{"compound": "Ag2Cr3S6Te", "space_group": "P-62m, #189", "method": "HSE", "maximum atom-resolved spin moment [Bohr magnetons]": 1.570}